First-principles data

Ce2PdRh5B2 [I4/mmm] | DFT-PBEsol | V/N: 15 Å3/atom
ScHfGa4 [F-43m] | DFT-PBEsol | V/N: 17 Å3/atom
Co2NiAl [Fm-3m] | vdW-DF-C09 | calculated band-gap energy: 0.0 eV
In4NAsSb2 [P3m1] | PET-OMat-S (machine-learned potential) | second-order elastic constant C44: 13.45 GPa | Voigt-Reuss-Hill Poisson ratio ν_VRH: 0.401 | empirical Vickers hardness estimate: 1.361 GPa
Ca4Ni4Al [C2/m], -0.75% biaxial strain in the (010) plane | SevenNet-0 (machine-learned potential) | V/N: 21 Å3/atom
YHfNO2 [I212121], at 20 GPa | r²SCAN+rVV10 | conduction-band effective mass: 0.54 m_0
ReGe [P213] | DFT-HSE06 | D(E) averaged from about 0.2 eV below to about 0.2 eV above E_F: 0.457 states/eV per atom
Zn2MgSi2O7 [P-421m] | DFT-HSE06 | calculated direct band gap: 4.386 eV | harmonic mean of the directional hole effective masses: 4.534 m_0